{"compound": "3R-MoS₂", "system": "2D sheet, 2L", "method": "rev-vdW-DF2", "remark": "doubtful", "electron affinity [eV]": 4.46, "experimental value": "MoS2 (P63/mmc): electron affinity 4 eV"}
{"compound": "spinel Zn₂SnO₄", "space_group": "Fd-3m", "system": "neutral vacant Sn site, 28-atom supercell, referenced to the pure elements", "method": "GGA-PBEsol", "defect formation enthalpy ΔHf [eV]": 8.79}
{"compound": "tetragonal CaCo₂Ge₂", "space_group": "I4/mmm", "system": "(101) surface, 3.7 Å thin film", "method": "GGA-PBE", "work function [eV]": 4.67}
{"compound": "SnGe3Se2Te2", "space_group": "Cm", "system": "(010) surface, 10.3 Å film", "method": "GGA-PBEsol", "average nearest-neighbor distance [Å]": 2.634, "slab thickness between the outermost nuclei [Å]": 8.382, "minimum distance between any two atoms [Å]": 2.419}
{"compound": "VMnP", "space_group": "P4/nmm", "method": "GGA-PBE", "lattice constant a [Å]": 3.462, "lattice parameter c [Å]": 6.062, "ρ [g cm⁻³]": 6.255, "average nearest-neighbor distance [Å]": 2.364, "minimum distance between any two atoms [Å]": 2.345}
{"compound": "monoclinic IrSe₂", "space_group": "C2/m", "method": "r²SCAN", "ΔEf [eV per atom]": -0.40}
{"compound": "monoclinic PtNiO₄", "space_group": "C2/m", "system": "2D sheet, number of layers: 1", "method": "PBE+D3(BJ)", "electron affinity [eV]": 6.79}
{"compound": "orthorhombic OsSe₂", "space_group": "Pnnm", "system": "(010) surface, 11.9 Å thin film", "method": "PW91", "remark": "doubtful: it includes the strain energy of another functional's geometry", "surface energy per unit area [J/m²]": 1.15}